{"compound": "α-Ge", "system": "V_Ge-H_i pair, at the measured lattice, charge 0, spin 1/2, about Cs symmetry, nucleus: Ge with 4 Ge at 2.45 to 2.48 Å, 2.48 Å from the atom with the most spin, mean of 2 alike", "method": "PBEsol on HSE06 geometries", "remark": "probably depends on the cell's size; sensitive to the k-mesh; rough, as it's sensitive to the k-mesh; the isotropic part lacks core polarization", "a_iso(⁷³Ge) [MHz]": -7.59, "⁷³Ge dipolar hyperfine constant T (A∥ = a_iso + 2T) [MHz]": -1.84}